Computed values

Q: What does PBE+D3(BJ) give for tetragonal Cd2Se3Zn(100) surface [I-4m2] (6.4 Å film)?
A: The IP is 5.65 eV.

Task: estimate the GGA-PBE result for a Li_Be center in trigonal BeO2Zn [P3m1] (1 in 9).
Answer: substitution energy E_sub 2.12 eV

Q: What does GGA-PBE give for cubic GePb(110) surface [F-43m] (13.6 Å film) (remark: doubtful)?
A: The near-Fermi-level density of states (DOS, window half-width ≈ 0.2 eV) is 0.228 states/eV per atom.

Q: What does GGA-PBE give for AlFe2O4 spinel [Fd-3m]?
A: The near-Fermi-level density of states (DOS, window half-width ≈ 0.4 eV) is 0.391 states/eV per atom, the spin polarization near E_F is -88.11 % and the maximum site-projected spin moment is 3.861 μB.

Task: estimate the GGA-PBE result for orthorhombic Ge2O8TiZr [C222].
Answer: volume per atom 12.2 Å³ per atom

Experimentally, CuI (F-43m) has an electron affinity of 3 eV.
Q: What does PBEsol+D3(BJ) give for a sheet of trigonal copper(I) iodide [P3m1] (4 layers) (remark: doubtful)?
A: The electron affinity (EA) is 2.69 eV.

Task: estimate the PBE0 result for CaAs2O6 [P-31m].
Answer: theoretical largest E_g near the Fermi energy 6.409 eV and theoretical HOMO-LUMO gap 6.409 eV

Q: What does GGA-PBEsol give for a sheet of S2SnTe2Zr?
A: The near-Fermi-level density of states (DOS, window half-width ≈ 0.4 eV) is 0.298 states/eV per atom.

Task: estimate the GGA-PBEsol result for a (001) film of LiAg2 (about 14 Å thick ({0001} on the underlying hexagonal axes), with Au for the outermost Ag).
Answer: mean nearest-neighbor separation 2.774 angstrom, height difference Δz between the highest and lowest atoms 11.96 angstrom and minimum distance d_min from a substitution site to any atom in the rest of the slab 2.807 angstrom

Task: estimate the vdW-DF result for monoclinic GeIrNi3Si3 [Pm].
Answer: near-Fermi-level density of states (DOS, window half-width ≈ 0.4 eV) 0.288 states/eV per atom

Task: estimate the r2SCAN meta-GGA result for tetragonal tungsten trisulfide [P4/ncc].
Answer: theoretical minimum vertical band gap 1.077 eV

Q: What does GGA-PBE give for wurtzite cadmium sulfide(10-10) surface [P63mc] (14.6 Å film)?
A: The surface formation energy is 0.32 J m-2.